Computed values

- B8 aluminum arsenide, Cu-for-Al substitution (CuAl), 8.33% Cu: PBEsol+D3 density of states within about 0.4 eV of the Fermi level 0.336 states/eV per atom
- tetragonal barium zirconate (BaZrO₃) (I4/mcm), Sr-for-Ba substitution (SrBa), 1 in 8: PET-MAD-S 1.6 (machine-learned potential) substitution energy 0.26 eV
- orthorhombic InSc₂Mg (Cmcm): DFT (PBEsol) density of states within about 0.4 eV of the Fermi level 0.801 states/eV per atom
- Pd₂ZrLaSb₂, (112̄0)-oriented slab, about 9 Å thick (on the ordered crystal's own axes), with Ce for the outermost La: DFT (PBEsol) work function 3.78 eV
- orthorhombic ZnAl₂Ga₂RuSc₃ (Amm2): SG4 formation energy -0.59 eV per atom
- orthorhombic Sr₃SiS (Imma): MACE-MPA-0 (machine-learned potential) bulk modulus 29 GPa
- tetragonal GaPdCoTi (I4̄m2), Pb-for-Ga substitution (PbGa), 1 in 8: DFT (PBEsol) substitution energy 2.00 eV
- (112̄0)-oriented hexagonal InZnMg surface (P6̄m2), 6.9 Å film: r2SCAN meta-GGA work function 4.11 eV
- (110)-oriented tetragonal Cu₄Pt₅Mo surface (P4/mmm), 7.8 Å film: r2SCAN meta-GGA surface energy 2.14 J/m²
- rhombohedral LaSb₅O₁₂ (R3̄m), Sm-for-La substitution (SmLa), 1 in 4: DFT (PBEsol) net spin moment of the cell 5 μB, largest spin moment on one atom 5.077 μB
- orthorhombic Ga₂CaSr₂Ge₂ (Immm), neutral Ca antisite on the Sr site (CaSr), 35-atom cell, from the pure elements: DFT (PBEsol) formation energy -0.05 eV
- monoclinic Cd₂Rb₂SSe₂ (C2/m): DFT (PBEsol) shear modulus (Hill average) 9.76 GPa, Young's modulus (Hill average) 25.60 GPa, Poisson's ratio (Hill average) 0.311, longitudinal speed of sound in a polycrystal 2.800 km/s, transverse speed of sound in a polycrystal 1.466 km/s
- monoclinic ZnSr₂NSb (P2₁/m), neutral Sb antisite on the Zn site (SbZn), 30-atom cell: r2SCAN meta-GGA net spin moment of the cell 1 μB, largest spin moment on one atom 0.181 μB
- monoclinic ordered Ba₁.₅Sr₁.₅Sn₀.₅Ge₁.₅Pb (C2): TM density of states within about 0.4 eV of the Fermi level 0.461 states/eV per atom
- (100)-oriented orthorhombic Pd₂MgCa₂ surface (Immm), 8.6 Å film: HSE06 hybrid DFT (remark: doubtful: it includes the strain energy of another functional's geometry) surface energy 0.88 J/m²
- orthorhombic WCo₂Ge₂ (Fmmm): DFT (PBEsol) bulk modulus 215 GPa
- triclinic ordered Ge₄RuAs₀.₅P₃.₅ (P1), middle pair: r2SCAN meta-GGA (remark: doubtful: the reference from which the result counts may be unsound) interaction energy of the pair (negative for attraction) 0.028 eV
- cubic Pd₇La (Fm3̄m), Ce-for-La substitution (CeLa), 1 in 4: PET-OMat-S (machine-learned potential) substitution energy -0.62 eV
- D022 Pd₃Nb (I4/mmm), Cr-for-Pd substitution (CrPd) (site 2 of 2), 1 in 27: r2SCAN meta-GGA lattice constant a 3.897 Å, lattice constant c 8.054 Å, mean distance from the doped site to its 12 nearest neighbours 2.783 Å, change in volume per atom 0.153 %
- monoclinic Au₂InSb (Cm): HSE06 hybrid DFT calculated band gap 0.00 eV
- chalcopyrite magnesium germanium phosphide: revTPSS calculated widest gap near the Fermi level 1.438 eV, calculated gap between filled and empty levels 1.438 eV [experimental value: MgGeP2 (sphalerite, F-43m): band gap 2.0 eV]
- rhombohedral GaInSc₅N₇ (R3m): HSE06 hybrid DFT (remark: doubtful: it includes the strain energy of another functional's geometry) formation energy -1.48 eV per atom
- Zn4In2AsPN8 (Pm): mBEEF (remark: doubtful) hole mass (harmonic mean over directions) 1.038 m_e
- (100)-oriented tetragonal Pt₂Ir₂La₂P₃ surface (I4̄m2), 4.1 Å film: r²SCAN+SOC (remark: doubtful: it includes the strain energy of another functional's geometry) surface energy 1.50 J/m²
- tetragonal platinum(II) sulfide (PtS) (P4₂/m): HSE06 hybrid DFT lattice constant a 6.431 Å, lattice constant c 6.597 Å
- (110)-oriented monoclinic ZrLaTe₃ surface (C2/m), 7.8 Å film: r²SCAN+SOC (remark: doubtful: it includes the strain energy of another functional's geometry) surface energy 0.49 J/m²
- monoclinic GaLaCaS₄ (P2₁/m): PBEsol0 calculated band gap 3.04 eV
- (010)-oriented orthorhombic NbZr₂Hf₂N₅ surface (Imm2), 6.8 Å film: DFT (PBEsol) work function 2.38 eV
- KNa2ScBr6 (R3), Ti substituting for Sc, 1 in 4: r2SCAN meta-GGA net spin moment of the cell 1 μB, largest spin moment on one atom 0.929 μB
- TiBi4 (P4/mcc), (101) surface, 8.9 Å film: vdW-DF3-opt1 (remark: doubtful: it includes the strain energy of another functional's geometry) surface energy 0.65 J/m²
- CoAg2Al2 (I4mm): r2SCAN meta-GGA lattice constant a 3.005 Å, lattice constant c 16.40 Å, density 7.370 g/cm³, mean distance to the nearest neighbour 2.606 Å, shortest distance between two atoms 2.409 Å
- (100)-oriented tetragonal Ru₂SrSiP surface (I4mm), 6.2 Å film: r2SCAN meta-GGA surface energy 1.84 J/m²